{"formula": "Cu3In", "sg": "I4/mmm", "case": "(100) surface, 9.5 Å film", "xc": "DFT (PBEsol)", "D(E) averaged from about 0.2 eV below to about 0.2 eV above E_F [states/eV per atom]": 0.347}